Computed values

* K2PbCr2O8 [R-3m, #166], (01-12)-oriented surface, outermost layer O, subsurface K: r2SCAN surface energy σ 0.32 J m⁻²
* Ag7ZnF12 [R-3, #148], (10-11)-oriented surface, outermost layer half a plane of Ag, subsurface F: r2SCAN surface energy σ 0.23 J m⁻²
* Y5Rh4Ir [P4/mmm, #123], (001)-oriented surface, outermost layer half a plane of Y, subsurface Rh, Y, Rh, Y and Ir: r2SCAN surface energy σ 1.83 J m⁻²
* AgZnPS4 [Pna21], (010) surface, ending in ZnS over S: r2SCAN surface energy σ 0.42 J m⁻²